Calculated properties

Calculations on the reaction Si3H8(g) → SiH(SiH3)2* + H* (dissociative adsorption) at the two atoms of one dimer (bare Si and bare Si) on Si(001)-(2×1) with all other surface sites capped by H (surface cell area 2.36 nm²) with rev-vdW-DF2//r2SCAN+rVV10 (remark: not checked against measurements) yield an E_ads before reaction (negative = bound) of -0.58 eV and an overall reaction energy, from the separated reactants to the product of -2.49 eV.
With ωB97M-V//r2SCAN+rVV10, we obtain for the etch step (*O)2SiF2 + Cl(g) → (*O)SiClF2 + *O• (Cl• breaking the Si-O back bond, from the Si side; once the site has reacted with 1 HF) on amorphous SiO2 with 4.1 F/nm² (site with one Si atom initially bonded to two F (1.56, 1.57 Å) and two O (1.60, 1.60 Å), 1.45 nm² surface cell) (remark: not checked against measurements; one patch of a glass that a learned potential made; one site of one small amorphous model; the surface is metastable, as it has a lower form; without the halogen atom's spin-orbit coupling) an E_ads before reaction (negative = bound) of -0.18 eV, a reaction energy ΔEr from the isolated reactants to the product of 1.14 eV and a reaction energy from the separated reactants to the product, at the best site found of 1.01 eV.